Calculated properties

Fe5Co4Ni (space group P4/mmm), (110) surface, 7.9 Å film
functional: WC
N(E) within ~0.2 eV of E_F: 0.687 states/eV per atom
degree of spin polarisation around E_F: -54.29 %
largest atomic spin magnetic moment: 3.000 Bohr magnetons

HfSi4Ti (space group F222), C(i)^×, supercell of 36 atoms
functional: PBE
N(E) within ~0.4 eV of E_F: 0.294 states/eV per atom